Simulation summary

compound; symmetry; system; functional; theoretical electronic band gap [eV]; measured
tetragonal Ag8Al; No. 139; (001) surface, thickness t = 6.1 Å; HSE06; 0.00; -
NaLi2Sb; Fm-3m; -; MS0; 1.08; -
mixed-valence perovskite CsAuBr3; -; (100) surface, thickness t = 11.5 Å; HSE06@PBE; 1.61; bulk CsAuBr3 (distorted perovskite, I4/mmm): optical gap 1.6 eV (optical reflectivity)
hexagonal Sr2LaAg6; No. 191; -; r2SCAN; 0.00; -
IrNiCuAl; -; (110)-cut slab, approximately 8 Å thick, with Ga on the outermost Al sites; HSE06; 0.00; -
hexagonal NbPtCu; No. 187; (11-20) surface, thickness t = 10.8 Å; r2SCAN+SOC; 0.00; -
tetragonal CaAg2GeSi; No. 107; (100) surface, thickness t = 4.3 Å; HSE06; 0.00; -
Zn4Al; -; (10-11) film, about 10 Å thick ({733} on the underlying cubic axes); PBEsol; 0.00; -
Hg4N2ICl; P63/mmc; -; DD-RSH-CAM; 2.60; -
orthorhombic Ti2MoWAg6Al6; No. 69; -; rMS-RPBEl; 0.00; -
monoclinic Ba3Pd2Ge4; No. 12; -; HSE06; 0.00; -
cubic ZrMnRh2; No. 225; (110) surface, thickness t = 8.9 Å; HSE06; 0.00; -